First-principles data

uncovered (0001) face of cobalt, surface Co atom (bonded to 9 Co, and to N of the adsorbate; 0.2 Å above the adsorbate-free surface's top heavy atom; one of 2 alike) beside intact adsorbed N2O, adsorbed at an areal density of 1.19/nm² / r2SCAN ΔSCF on r2SCAN+rVV10 geometries (remark: at best metastable, as a reacted form is lower; about the mean of a spin-split line) / core-level Co 2p3/2 binding-energy shift (relative to the substrate's own line): -0.06 eV / initial-state part of the Co 2p3/2 shift (relative to the substrate's own line): -0.02 eV / final-state (screening) part of the Co 2p3/2 shift (relative to the substrate's own line): -0.04 eV
adsorbate-free CoSi2(111) cut to expose an intact Si-Co-Si sandwich layer, surface Co atom (bonded to 7 Si, and to I and Ti of the adsorbate; 0.4 Å below the adsorbate-free surface's top heavy atom; one of 2 alike) beside reacted TiI4 (split into I3Ti (on Co and Si) and I (on Co and Si)), adsorbed at an areal density of 0.91/nm² / PBEsol ΔSCF on r2SCAN+rVV10 geometries (remark: its lab check passed, but had no case like this; other products may be lower) / core-level Co 2p3/2 binding-energy shift (relative to the substrate's own line): -0.11 eV